crystal  system  theory  remark  shortest bond length Co-Co [Å]  longest bond length Co-Co [Å]  bond length Co-Ga (to the adsorbate) [Å]
bare Co(0001) surface  surface Co atom (bonded to 9 Co, and to Ga of the adsorbate; level with the adsorbate-free surface's top heavy atom; one of 3 alike) beside reacted GaMe3 (split into CH3Ga (on Co) and 2 × CH3 (on Co)), at a coverage of 1.19/nm²  r2SCAN+rVV10  other products may be lower  2.40  2.51  2.41